Computed values

compound  case  functional  remark  ¹⁷O C_Q [MHz]
a-InGaZnO4 (cooling rate 270 K/ps)  O atom (bonded to 2 In, 1 Ga and 1 Zn; 3.01 Å from the defect) at an O vacancy (charge 0; the missing O was bonded to 2 In and 1 Ga; nearest metals In at 1.7 Å, In at 2.1 Å, Ga at 2.4 Å, Ga at 3.1 Å and Ga at 3.4 Å)  HSE06 on r²SCAN geometries  such values missed their lab check; a learned potential made the glass; the structure isn't a minimum in HSE06  -1.57